Computed values

Compound & Space group & Method & Theoretical VBM–CBM gap [eV] \\
\hline
Mg$_2$PbSnS$_4$ & P2/m, no. 10 & DFT-HSE06 & 1.11 \\